DFT results

crystal; space group; case; functional; remark; result
CsKSn2O3; C2; -; MACE-MPA-0+D3(BJ) (machine-learned potential); without LO-TO splitting; top optical phonon 579 cm-1
ScAlN2; C2/m; +1% uniaxial deformation along [100]; TM; -; "energy relative to the unstrained cell 1.252 meV/atom; uniaxial stress, positive in tension 4.424 GPa"